- CoRuP₂ (011) surface [#11], spin-unpolarized: DFT (r2SCAN) surface energy γ 1.31 J/m²